Calculated properties

formula & system & theory & remark & vertical ionization energy [eV] & adiabatic ionization energy [eV] \\
\hline
gaseous Al(OiPr) & name: isopropoxoaluminium & PBE0-D3(BJ)//ωB97X-D3(BJ) & not checked against measurements & 8.63 & 8.48 \\